{"formula": "Ga₂Cs₂As₂O", "sg": "#12", "xc": "SCAN+rVV10", "V/N [Å^3/atom]": 26}
{"formula": "PbPdHf", "sg": "#216", "xc": "DFT-HSE06", "calculated electronic band gap [eV]": 0.5}